Simulation summary

Cu diffusion along the fcc Ir Σ3[1-10](112) STGB; RPBE (remark: the same calculation in r2SCAN missed its lab check; may depend on the cell's width); Cu interstitial(cy) migration barrier along [11-1]: 2.13 eV